Computed values

optB86b-vdW+U predicts that a Li-on-Si substitution in copper(II) metasilicate (CuSiO3) (space group Pmma, orthorhombic) (25% Li substitution) (remark: not the ground state) has a net spin moment of the cell of 3.03 μB and a largest spin moment on one atom of 0.606 μB. BEEF-vdW gives the (001) surface of BaMg2Au (space group Cmcm) (4.2 Å film) a calculated band gap of 0.00 eV. MS-PBEl predicts that KAg3ZrSeS3 (space group R3m, rhombohedral) has a volume of 28.1 Å³ per atom. PBEsol predicts that a vanadium-on-Ge substitution in A15 triniobium germanide (space group Pm-3n, cubic) (1 in every 8 substituted) has a substitution energy of 0.82 eV. HSE06 predicts that Ni8P (space group I4/mmm, tetragonal) has a net magnetic moment of 0.62 μB per atom. HSE06 predicts that Ni3AuO (space group Pm-3m, cubic) has a density of states within about 0.4 eV of the Fermi level of 0.389 states/eV per atom. HSE06 predicts that PdTeSe (space group P21/m, monoclinic) (remark: doubtful: it includes the strain energy of another functional's geometry) has a formation energy of -0.34 eV per atom. PBEsol predicts that a neutral vacant Pd site in MgPt6Pd (space group Fm-3m, cubic) (relative to the pure elements, supercell of 32 atoms) (remark: doubtful) has a formation energy of 1.75 eV.